Task: estimate the HSE06 on r2SCAN geometries result for cadmium telluride (CdTe) (F-43m, #216) ([110] tensile deformation with full transverse and shear relaxation) (remark: on a coarse k-mesh that may miss the band edges).
Answer: energy gap E_g at the strain of maximum r2SCAN stress 1.11 eV

Q: What does r2SCAN give for silicon nitride (Si₃N₄) (P6₃/m, #176) (β-Si₃N₄-type phase, compressive loading in the [0001] direction, remaining stresses relaxed to zero) (remark: on a k-mesh that may miss the band edges; past the first instability in r2SCAN)?
A: The theoretical E_g under 12% compression is 3.39 eV, the theoretical E_g under 14% compression is 2.89 eV, the theoretical E_g under 16% compression is 2.37 eV, the theoretical E_g under 18% compression is 1.78 eV, the theoretical E_g under 20% compression is 1.18 eV and the theoretical E_g under 22% compression is 0.48 eV.

Task: estimate the r2SCAN result for aluminum nitride (AlN) (P6₃mc, #186) (wurtzite, (10-11)[-12-10] shear, all other stress components relaxed) (remark: on a k-mesh that may miss the band edges).
Answer: theoretical band gap at 0% shear strain 4.93 eV, theoretical band gap at 1.4% shear strain 4.93 eV, theoretical band gap at 3.5% shear strain 4.91 eV, theoretical band gap at 7% shear strain 4.81 eV, theoretical band gap at 10.5% shear strain 4.66 eV and theoretical band gap at 14% shear strain 4.49 eV

Task: estimate the r2SCAN+rVV10 + SOC result for free-standing monolayer MoS2 (2H) under 2% biaxial tension.
Answer: theoretical band gap 1.29 eV

Task: estimate the HSE06 result for the Σ37 (610)[001] symmetric tilt grain boundary in rock-salt MgO (remark: from thin grains and few k-points, so it can be tenths of an eV off).
Answer: theoretical band gap 5.09 eV, highest filled level measured from the bulk valence band maximum 0.02 eV and lowest unoccupied level minus the bulk CBM -1.44 eV

Task: estimate the HSE06 on r2SCAN geometries result for lithium tantalate (LiTaO₃) (R3c, #161) (LiNbO₃-type, uniaxial compression along [10-10], other stress components relaxed) (remark: past the first instability in r2SCAN; on a coarse k-mesh that may miss the band edges).
Answer: energy gap E_g at the strain of maximum r2SCAN stress 3.99 eV

Q: What does r2SCAN give for cleavage on the (100) plane of LiF (Fm-3m) (cut between atomic planes 1.99 Å apart, with Li and F outermost on both sides) (remark: on a k-mesh that may miss the band edges)?
A: The theoretical band gap at a rigid opening of 1.4 Å is 7.64 eV, the theoretical band gap at a rigid opening of 1.9 Å is 7.22 eV, the theoretical band gap at a rigid opening of 2.6 Å is 6.95 eV and the theoretical band gap at a rigid opening of 3.6 Å is 6.92 eV.

Task: estimate the dielectric-dependent range-separated hybrid r2SCAN result for free-standing monolayer WS2 (2H) under 4% biaxial tension.
Answer: theoretical band gap 1.91 eV

Q: What does r2SCAN give for cleavage on the (001) plane of Ga2O3 (C2/m) (β-gallia-type structure, axes b < c < a, β = 104°, cut between atomic planes 0.71 Å apart, with O outermost on both sides) (remark: on a k-mesh that may miss the band edges)?
A: The theoretical band gap at a rigid opening of 1.05 Å is 0.90 eV, the theoretical band gap at a rigid opening of 1.4 Å is 0.52 eV, the theoretical band gap at a rigid opening of 1.9 Å is 0.28 eV, the theoretical band gap at a rigid opening of 2.6 Å is 0.21 eV and the theoretical band gap at a rigid opening of 3.6 Å is 0.24 eV.

Task: estimate the r2SCAN result for mode I cleavage on (11-20) in lithium niobate (LiNbO₃) (R3c, #161) (LiNbO3-type structure, a corrugated cut whose sides interlock by 0.73 Å, with O outermost on both sides) (remark: this cut was chosen for its relaxed work, and a flat one may break fewer bonds; on a k-mesh that may miss the band edges).
Answer: theoretical band gap at a rigid opening of 1.4 Å 2.52 eV, theoretical band gap at a rigid opening of 1.9 Å 2.52 eV, theoretical band gap at a rigid opening of 2.6 Å 2.40 eV and theoretical band gap at a rigid opening of 3.6 Å 2.36 eV

Task: estimate the r2SCAN result for the (012) twin boundary in the monoclinic phase of ZrO₂ (remark: from thin grains and few k-points, so it can be tenths of an eV off; the two grains' band edges are offset, which narrows the gap; a lower structure may exist; may depend on the cell's size).
Answer: theoretical band gap 3.84 eV

Q: What does r2SCAN give for hafnium oxide (HfO₂) (P2₁/c, #14) (baddeleyite, a < b < c, β = 100°, uniaxial tensile stress along [010]) (remark: on a coarse k-mesh that may miss the band edges)?
A: The energy gap E_g at the strain of maximum r2SCAN stress is 4.13 eV.

Q: What does HSE06 on r2SCAN geometries give for gallium nitride (GaN) (P6₃mc, #186) (WZ, uniaxial strain ⊥ (0001), laterally clamped) (remark: on a coarse k-mesh that may miss the band edges)?
A: The energy gap E_g at the strain of maximum r2SCAN stress is 1.74 eV.

Q: What does PBEsol give for the Σ29 (423)[11-2] symmetric tilt grain boundary in diamond-cubic Si (remark: from thin grains and few k-points, so it can be tenths of an eV off)?
A: The theoretical band gap is 0.85 eV.

Task: estimate the HSE06 on r2SCAN geometries result for an ordered alloy with P on 1 of 4 As sites in GaAs (F-43m) (neutral Ga4As3P cell of symmetry P-43m, in tension along [111], other stresses relaxed) (remark: on a coarse k-mesh that may miss the band edges).
Answer: energy gap E_g at the strain where the r2SCAN stress is largest (top of the filled states to bottom of the empty states, vanishing if the solute adds free electrons or holes) 0.32 eV

Task: estimate the HSE06 on r2SCAN geometries result for barium titanate (BaTiO₃) (P4mm, #99) (tetragonal perovskite structure, in shear on (010) along [001], other stresses relaxed) (remark: in r2SCAN the structure is unstable, or nearly so, even before it's strained; on a coarse k-mesh that may miss the band edges).
Answer: energy gap E_g at the strain of maximum r2SCAN stress 3.79 eV